First-principles data

HSE06 hybrid DFT predicts that Tl2Hg2NiCl8 [C2/m] has a calculated direct band gap of 3.38 eV and a calculated Eg (with SOC) of 3.35 eV.
HSE06 hybrid DFT gives Sr2ErNpN4 [P2/m] (remark: 4f levels left out) a calculated direct band gap of 1.65 eV.